AgSn (space group Pmma) by HSEsol+SOC → density of states within about 0.2 eV of the Fermi level 0.278 states/eV per atom, mean Fermi velocity 11.36 10⁵ m/s
VSnS3Te (space group P3m1) by r2SCAN+D3(BJ) → density of states within about 0.2 eV of the Fermi level 0.610 states/eV per atom, spin polarisation near the Fermi level 67.40 %, largest spin moment on one atom 1.484 μB
LaIr (space group R-3m) by MS-PBEl (remark: doubtful: the average over energy may be far from the value at the Fermi level itself, and can even change the other way) → density of states within about 0.2 eV of the Fermi level 0.826 states/eV per atom
MnPd₅ (space group No. 189), +2.25% shear strain between [1-100] and [11-20] by HISS (remark: not the ground state) → density of states within about 0.2 eV of the Fermi level 0.416 states/eV per atom, spin polarisation near the Fermi level -53.75 %, largest spin moment on one atom 4.571 μB, energy relative to the unstrained cell 1.141 meV/atom, shear stress 1.062 GPa
CuTaN2 (space group P4/mmm) by rMS-RPBEl → density of states within about 0.2 eV of the Fermi level 0.404 states/eV per atom, mean Fermi velocity 5.842 10⁵ m/s
Ag₂AuCu (space group No. 123) by LDA → density of states within about 0.2 eV of the Fermi level 0.257 states/eV per atom, mean Fermi velocity 10.29 10⁵ m/s
Ti₃RePt₂ (space group No. 123) by r2SCAN+rVV10 → density of states within about 0.2 eV of the Fermi level 0.854 states/eV per atom
FeGa (space group No. 221) by HSE (remark: doubtful: the run may have ended in a false, metastable or unconverged electronic or spin state) → density of states within about 0.2 eV of the Fermi level 0.653 states/eV per atom, spin polarisation near the Fermi level -63.35 %, elastic constant C11 -347.4 GPa, elastic constant C12 253.1 GPa, elastic constant C44 -373.0 GPa, largest spin moment on one atom 3.091 μB
Pt₄Pd₃Si (space group No. 139) by r2SCAN+D3(BJ)-ATM+SOC → density of states within about 0.2 eV of the Fermi level 0.899 states/eV per atom
Ag₃O (space group No. 162) by AM05 → density of states within about 0.2 eV of the Fermi level 0.185 states/eV per atom
BaTa₂P₂ (space group No. 139) by GGA-PBEsol → density of states within about 0.2 eV of the Fermi level 0.410 states/eV per atom, Drude plasma energy (mean over directions) 4.173 eV, Drude plasma energy (in the basal plane) 4.692 eV, Drude plasma energy (along c) 2.866 eV, resistivity times mean free path, ρλ (mean over directions) 17.23 10⁻¹⁶ Ω m², resistivity times mean free path, ρλ (in the basal plane) 14.26 10⁻¹⁶ Ω m²
TaMoAs2 (space group Imm2), +2% biaxial strain in the (100) plane, other dimensions held by LDA → density of states within about 0.2 eV of the Fermi level 0.383 states/eV per atom, mean Fermi velocity 4.485 10⁵ m/s, energy relative to the unstrained cell 17.18 meV/atom, mean in-plane stress, positive in tension 8.202 GPa
Nb₂MoAl (space group No. 131), on the lattice of V2MoAl by HSE → density of states within about 0.2 eV of the Fermi level 0.602 states/eV per atom
YTa₂Ga₄ (space group No. 139) by GGA-PBEsol → density of states within about 0.2 eV of the Fermi level 0.405 states/eV per atom
MgCu4Zn2Ga (space group P4/mmm) by LDA → density of states within about 0.2 eV of the Fermi level 0.218 states/eV per atom
HfTi3Ga2N2 (space group P3m1) by HSE → density of states within about 0.2 eV of the Fermi level 0.310 states/eV per atom